[r²SCAN+rVV10] ordered In0.5Al0.5As (11-20) (space group R3m), InAlAs2 termination above InAlAs2: surface energy = 0.77 J/m2
[PBE0] beta-Ga2O3 (space group C2/m), interstitial O: metastable transition level above valence band (0/-1) = 3.94 eV, metastable transition level above valence band (-1/-2) = 3.43 eV
[r2SCAN] GaAgSr (0001) (space group P-6m2), a half-occupied layer of Sr termination above AgGa: surface energy = 0.84 J/m2
[r2SCAN] AgMg2InS4 (space group I-42m), (001) surface, ending in half a plane of Mg over 2 S, from the bulk band edges: ionization energy = 5.70 eV
[HSE06] Mg2GeSiN4 (space group Pmn21), point defect Li_Mg (remark: further charges may be stable): transition level above valence band (0/-1) = 0.90 eV, transition level below conduction band (0/-1) = 3.07 eV
[HSE06] Rb2In2Te6O16 (space group P-1), point defect F_O, site 2i at 0.27 0.89 0.15 (remark: further charges may be stable): transition level above valence band (+1/-1) = 3.19 eV, transition level below conduction band (+1/-1) = 1.12 eV
[r²SCAN with HSE06 band edges] WYN3 (space group P21/m), point defect Zr_Y: transition level above valence band (+1/0) = 2.36 eV, transition level below conduction band (+1/0) = 0.02 eV
[r²SCAN+rVV10 with HSE06 band edges] NbSeCl3 (space group P2/c), Se vacancy, in the growth that favours it most: formation energy with Fermi level at valence band top (charge 0) = 0.62 eV
[HSE06] Cu2CaO3 (110) (space group Pmmn), a half-occupied layer of O termination above Cu, O and Ca, from the bulk band edges: electron affinity = 3.19 eV
[r2SCAN] Cr0.75V2.25Ge (space group Pm-3n), randomly mixed alloy: volume = 12.9 Å³/atom
[r²SCAN+rVV10] IrCa2B (space group R3m): energy of formation = -0.43 eV/atom
[HSE06] BaBi2O4 (space group C2/m), O vacancy, site 4i at 0.34 0 0.58: transition level above valence band (+2/0) = 2.42 eV, transition level below conduction band (+2/0) = 1.30 eV
[r²SCAN with HSE06 band edges] La2O6S (space group C2/c), point defect C_O, site 8f at 0.09 0.37 0.79, in the growth that favours it most (remark: further charges may be stable): formation energy with Fermi level at valence band top (charge +4) = -4.90 eV, formation energy with Fermi level at valence band top (charge +3) = -2.62 eV, formation energy with Fermi level at valence band top (charge +2) = -0.91 eV, formation energy with Fermi level at valence band top (charge +1) = 3.17 eV, formation energy with Fermi level at valence band top (charge 0) = 5.53 eV, formation energy with Fermi level at valence band top (charge -1) = 8.50 eV
[r2SCAN] Al2Rh3Mg (101) (space group P4/mmm), RhAl termination above MgRh: tensile surface stress averaged over directions = 1.2 N/m
[r²SCAN+U] SnFeF4 (100) (space group P-1), a half-occupied layer of Fe termination above F: computed gap at face = 2.31 eV
[HSE06] Lu4Zr3O12 (space group P1), interstitial Zr: transition level above valence band (+4/+3) = 3.68 eV, transition level below conduction band (+4/+3) = 2.27 eV, transition level above valence band (+3/+2) = 3.94 eV, transition level below conduction band (+3/+2) = 2.02 eV, transition level above valence band (+2/+1) = 4.32 eV, transition level below conduction band (+2/+1) = 1.63 eV
[r²SCAN+rVV10] ordered In0.5Al0.5Bi (001) (space group I-42d), InAl termination above 2 Bi: work function = 4.29 eV
[HSE06] zinc-blende BAs (space group F-43m), interstitial silicon (Si_i) diffusion, charge state +2 (remark: In r2SCAN a form with the displaced host atom further from the guest, or the host further rearranged, lies up to 0.8 eV below the lowest compact form): migration barrier (in all three dimensions) = 1.57 eV
[HSE06] CdCu2SiTe2S2 (100) (space group C2), a half-occupied layer of Cu termination above Te, from the bulk band edges: ionization energy = 5.08 eV
[PBE0] ordered Hf0.5Zr0.5O2 (space group Pc), Mg_Hf–Sc_Hf center, an ordered alloy (remark: the host may rearrange around Mg_Hf–Sc_Hf(0)): transition level above valence band (0/-1) = 1.30 eV
[r2SCAN] Nb2Sr3O8 (01-12) (space group R-3m), O termination above SrO: surface energy = 0.84 J/m2
[r²SCAN+rVV10] CdCeBr6 (space group C2/m): exfoliation energy = 13.1 meV/Å², exfoliation energy = 73 meV/atom, layer ionisation energy = 7.48 eV, layer electron affinity = 6.28 eV, layer thickness between outermost nuclei = 3.90 Å
[r2SCAN] zinc-blende Si0.5Ge0.5, Ga_Si–P_Si center, an ordered alloy (remark: Ga_Si–P_Si(0) can rearrange into a lower defect; P_Si(+1) can rearrange into a lower defect): binding energy (positive if they attract) (Ga_Si(-1) + P_Si(+1) → Ga_Si–P_Si(0)) = 0.30 eV
[r²SCAN+U+rVV10] NaMn3Cl8 (space group C2/m): layer electron affinity = 6.96 eV, layer net moment = 14 μB per formula unit, layer thickness between outermost nuclei = 2.89 Å, layer strain when freed = 0.0 %, layer spacing in the crystal = 5.76 Å, shortest contact between layers = 3.63 Å
[HSE06] Ga2SiSe (101) (space group I-42d), a half-occupied layer of Ga termination above Se, from the bulk band edges: ionization energy = 5.13 eV
[r²SCAN+rVV10] MnBi2Cs2S5 (100) (space group Pnma), Cs termination above Cs and S, from the bulk band edges: electron affinity = 0.66 eV
[r2SCAN] C15 Rh2Lu (100) (space group Fd-3m), a half-occupied layer of Lu termination above 2 Rh: outer atoms move out from slab middle (Lu) = -0.28 Å
[r²SCAN+U+rVV10] MnSb2F8 (space group C2/m): layer ionisation energy = 5.82 eV, layer electron affinity = 1.40 eV, layer thickness between outermost nuclei = 3.09 Å, layer spacing in the crystal = 4.89 Å, shortest contact between layers = 2.83 Å
[r2SCAN] Sr0.875Ba0.125Gd2O4 (space group Pnma), randomly mixed alloy: volume = 15.3 Å³/atom
[r²SCAN+rVV10] ZrSe1.5S1.5 (space group P21/m), random alloy: mixing energy = 10.3 meV/atom, interaction parameter = 0.055 eV per shared site, density = 4.73 g/cm³, volume above Vegard's law = 0.7 %
[r²SCAN+rVV10] CuGeO3 (space group C2/m): energy above hull = 93 meV/atom, cohesive energy = 4.72 eV/atom, density = 5.46 g/cm³; vs measured: CuGeO3 (Pmma): density = 5.1 g/cm³ (300 K)
[HSE06] sinoite (Si2N2O), C_N–V_N center (remark: C_N–v_N can rearrange into a lower defect; at or just beyond a band edge in HSE06): transition level above valence band (-2/-3) = 6.85 eV, transition level below conduction band (-2/-3) = -0.24 eV